Calculated properties

Q: What does r²SCAN give for Ta3Pd2 (I4/mmm)?
A: The shear modulus is 65.4 GPa, the Young's modulus of elasticity is 178 GPa, the Poisson's ratio is 0.36, the crystal density is 15 g/cm^3, the bulk modulus of elasticity is 211 GPa and the AU is 3.0.

Task: estimate the r2SCAN+U result for MnGeO4 (I41md).
Answer: shear modulus 141 GPa, Young's modulus of elasticity 356 GPa, Poisson's ratio 0.26, crystal density 5.70 g/cm^3, bulk modulus of elasticity 247 GPa and AU 1.5

Task: estimate the r²SCAN result for MgFePt6 (P4/mmm).
Answer: shear modulus 90.0 GPa, Young's modulus of elasticity 238 GPa, Poisson's ratio 0.32, crystal density 17.4 g/cm^3, bulk modulus of elasticity 225 GPa and AU 0.42

Q: What does r²SCAN give for YbFe4P12 (Im-3)?
A: The shear modulus is 127 GPa, the Young's modulus of elasticity is 300 GPa, the Poisson's ratio is 0.18, the crystal density is 5.46 g/cm^3, the bulk modulus of elasticity is 159 GPa and the AU is 0.01.
Experimentally, it has a bulk modulus of 167 GPa (filled skutterudite, high-pressure X-ray diffraction).

Task: estimate the r²SCAN result for Ta6MnAl6 (R-3m).
Answer: shear modulus 115 GPa, Young's modulus of elasticity 283 GPa, Poisson's ratio 0.23, crystal density 10.5 g/cm^3, bulk modulus of elasticity 173 GPa and AU 0.05

Task: estimate the r²SCAN result for TaW4Mo (P-3m1).
Answer: shear modulus 139 GPa, Young's modulus of elasticity 361 GPa, Poisson's ratio 0.30, crystal density 17.4 g/cm^3, bulk modulus of elasticity 294 GPa and AU 0.10

Task: estimate the r²SCAN result for Hf4FeCu3 (Pmmm).
Answer: shear modulus 45.8 GPa, Young's modulus of elasticity 124 GPa, Poisson's ratio 0.35, crystal density 12.1 g/cm^3, bulk modulus of elasticity 137 GPa and AU 0.26

Q: What does r²SCAN give for MoSi2-type HfPd2?
A: The shear modulus is 43.3 GPa, the Young's modulus of elasticity is 120 GPa, the Poisson's ratio is 0.38, the crystal density is 12.9 g/cm^3, the bulk modulus of elasticity is 172 GPa and the AU is 6.8.

Q: What does r²SCAN give for La2Ni4GaGe3 (P-4m2)?
A: The shear modulus is 43.2 GPa, the Young's modulus of elasticity is 116 GPa, the Poisson's ratio is 0.34, the crystal density is 7.77 g/cm^3, the bulk modulus of elasticity is 119 GPa and the AU is 0.69.

Q: What does r²SCAN give for AgInTiS3 (Cmcm)?
A: The shear modulus is 26.0 GPa, the Young's modulus of elasticity is 67.8 GPa, the Poisson's ratio is 0.30, the crystal density is 4.70 g/cm^3, the bulk modulus of elasticity is 54.2 GPa and the AU is 0.94.

Q: What does r²SCAN give for YPdGe (Imm2)?
A: The shear modulus is 51.5 GPa, the Young's modulus of elasticity is 133 GPa, the Poisson's ratio is 0.29, the crystal density is 7.63 g/cm^3, the bulk modulus of elasticity is 106 GPa and the AU is 0.22.

Task: estimate the r2SCAN+rVV10 result for La3CTe (P21/m).
Answer: shear modulus 25.8 GPa, Young's modulus of elasticity 66.7 GPa, Poisson's ratio 0.29, crystal density 6.18 g/cm^3, bulk modulus of elasticity 52.6 GPa and AU 0.94

Q: What does r²SCAN give for NiAuZn (P21/m)?
A: The shear modulus is 30.0 GPa, the Young's modulus of elasticity is 84.4 GPa, the Poisson's ratio is 0.41, the crystal density is 12.8 g/cm^3, the bulk modulus of elasticity is 149 GPa and the AU is 5.6.

Q: What does r²SCAN give for MoCrSi4 (P4/mmm)?
A: The shear modulus is 192 GPa, the Young's modulus of elasticity is 444 GPa, the Poisson's ratio is 0.16, the crystal density is 5.75 g/cm^3, the bulk modulus of elasticity is 214 GPa and the AU is 0.16.

Q: What does r²SCAN give for KTl(CN)4 (I41/a)?
A: The shear modulus is 4.0 GPa, the Young's modulus of elasticity is 10.6 GPa, the Poisson's ratio is 0.33, the crystal density is 2.79 g/cm^3, the bulk modulus of elasticity is 10.4 GPa and the AU is 0.82.

Q: What does r²SCAN give for Ta2V3Cu (P63/mmc)?
A: The shear modulus is 78.1 GPa, the Young's modulus of elasticity is 208 GPa, the Poisson's ratio is 0.33, the crystal density is 11 g/cm^3, the bulk modulus of elasticity is 205 GPa and the AU is 0.18.